Computed values

Pb4SnTeS4 (R3m) / HSE06+D3 / net magnetic moment 0.0 μB per atom
scheelite-type barium tungstate (I4₁/a) / r2SCAN+U / density 6.33 g/cm³ / energy above competing phases -86 meV/atom [experimental value: density = 6.35 g/cm³ (tetragonal)]